Relaxed structures from a DFT study of Sn(NMe2)4 adsorbed on fluorinated rutile TiO2(110), with 5.2 terminal F and 5.2 bridging F per nm²

They can include metastable forms and reference structures, such as a clean host or a free molecule. Learned potentials proposed many of the starting structures, and made any amorphous part.

A slab (C8F12H36N4O72SnTi36, net moment 1.4 μB), relaxed in r2SCAN+rVV10 with the first 54 atoms held:
169
Lattice="10.9719 0 0 3.3121 10.4601 0 0 0 35" pbc="T T F"
H 0.694 0.504 5
H 3.074 2.247 5
H 5.455 3.991 5
H 7.835 5.734 5
H 10.216 7.477 5
H 12.597 9.221 5
H 6.2 1.511 5.433
O 2.484 1.582 5.391
O 4.865 3.325 5.391
H 8.581 3.255 5.433
H 10.962 4.998 5.433
O 7.245 5.068 5.391
H 2.371 6.741 5.433
O 9.626 6.812 5.391
H 4.751 8.485 5.433
O 12.007 8.555 5.391
H 7.132 10.228 5.433
O 3.415 10.299 5.391
O 6.676 0.872 6.001
O 9.057 2.615 6.001
O 11.438 4.358 6.001
O 2.846 6.102 6.001
O 5.227 7.845 6.001
O 7.608 9.588 6.001
Ti 0 0 7.27
Ti 5.486 0 7.27
O 9.032 0.152 7.27
O 4.321 1.591 7.27
Ti 2.381 1.743 7.27
Ti 7.867 1.743 7.27
O 11.413 1.895 7.27
O 6.701 3.335 7.27
Ti 4.761 3.487 7.27
Ti 10.247 3.487 7.27
O 2.821 3.639 7.27
O 9.082 5.078 7.27
Ti 1.656 5.23 7.27
Ti 7.142 5.23 7.27
O 5.202 5.382 7.27
O 11.463 6.821 7.27
Ti 4.037 6.973 7.27
Ti 9.523 6.973 7.27
O 7.583 7.125 7.27
O 2.871 8.565 7.27
Ti 6.417 8.717 7.27
Ti 11.903 8.717 7.27
O 9.963 8.869 7.27
O 5.252 10.308 7.27
O 6.676 0.872 8.538
O 9.057 2.615 8.538
O 11.438 4.358 8.538
O 2.846 6.102 8.538
O 5.227 7.845 8.538
O 7.608 9.588 8.538
O 2.403 1.734 9.299
O 4.781 3.478 9.298
O 7.162 5.218 9.298
O 9.54 6.963 9.296
O 11.924 8.706 9.297
O 3.331 10.45 9.297
O 8.622 0.725 10.537
Ti 6.694 0.867 10.472
O 4.762 1.002 10.55
O 11.004 2.47 10.535
Ti 9.077 2.608 10.471
O 2.412 4.212 10.538
Ti 11.456 4.354 10.471
O 9.522 4.49 10.549
O 4.793 5.955 10.536
Ti 2.866 6.095 10.472
O 11.904 6.233 10.549
O 7.174 7.698 10.536
Ti 5.246 7.841 10.471
O 9.554 9.441 10.538
Ti 7.628 9.581 10.474
Ti 1.249 0.894 10.588
Ti 3.623 2.631 10.564
O 7.143 2.747 10.551
Ti 6.011 4.38 10.568
Ti 8.399 6.129 10.561
Ti 10.784 7.875 10.58
O 3.314 7.977 10.551
Ti 13.159 9.615 10.57
O 5.694 9.72 10.55
O 0.016 0 11.839
O 2.393 1.742 11.839
O 4.78 3.478 11.839
O 7.148 5.232 11.844
O 9.537 6.964 11.839
O 11.917 8.714 11.837
O 6.691 0.859 12.525
O 9.079 2.602 12.521
O 11.451 4.347 12.523
O 2.864 6.091 12.52
O 5.249 7.837 12.524
O 7.625 9.575 12.528
Ti 5.463 0.043 13.707
Ti 7.844 1.784 13.693
Ti 10.235 3.518 13.695
Ti 12.6 5.282 13.7
Ti 4.015 7.018 13.689
Ti 6.395 8.765 13.707
O 9.029 0.168 13.813
O 4.35 1.55 13.784
O 11.411 1.915 13.816
O 6.749 3.305 13.787
O 2.823 3.657 13.817
O 9.104 5.034 13.806
O 5.188 5.396 13.809
O 11.502 6.788 13.772
O 7.584 7.144 13.822
O 2.908 8.534 13.788
O 9.96 8.885 13.816
O 5.288 10.275 13.798
Ti 10.957 0.031 13.903
Ti 2.371 1.779 13.907
Ti 4.743 3.525 13.857
Ti 7.132 5.263 13.864
Ti 9.507 7.008 13.874
Ti 11.889 8.754 13.9
F 6.691 0.871 15.034
F 9.077 2.595 15.029
F 11.451 4.357 15.031
F 2.847 6.107 15.024
F 5.24 7.836 15.032
F 7.622 9.581 15.039
F 4.836 3.415 15.645
F 9.605 6.916 15.65
F 2.42 1.718 15.677
F 7.111 5.227 15.671
F 11.943 8.671 15.668
F 3.344 10.431 15.672
H 9.146 4.675 16.571
H 4.688 5.56 16.611
H 7.118 2.936 16.869
H 7.557 7.267 16.943
H 10.137 3.664 17.629
C 9.375 4.453 17.618
C 4.516 6.024 17.588
H 4.999 7.001 17.602
H 8.562 8.534 17.635
H 8.399 2.025 17.68
H 3.435 6.164 17.698
C 7.619 2.777 17.834
C 7.649 7.947 17.79
H 6.796 8.642 17.776
H 4.415 3.31 17.884
H 9.778 5.359 18.071
N 8.212 3.995 18.344
H 6.886 2.387 18.543
N 5.01 5.192 18.663
C 4.327 3.922 18.791
H 3.258 4.106 18.951
N 7.74 7.207 19.04
Sn 6.968 5.367 19.244
H 4.718 3.367 19.645
C 7.792 8.063 20.209
H 8.684 8.702 20.162
H 6.916 8.725 20.294
H 8.819 3.89 21.094
N 6.876 4.673 21.133
H 7.859 7.468 21.123
H 4.972 5.482 21.473
C 8.087 4.262 21.813
C 5.86 5.18 22.032
H 8.552 5.075 22.393
H 7.867 3.446 22.515
H 6.2 6.044 22.625
H 5.56 4.397 22.741
